DFT results

## MgAlVO₄ in Imma
HSE06 results
largest absolute integrated magnetization in any V atomic sphere: 1.51 μ_B

## PbMnO3 in P2/c
r2SCAN+U+rVV10 results
formation energy per atom: -1.5 eV/atom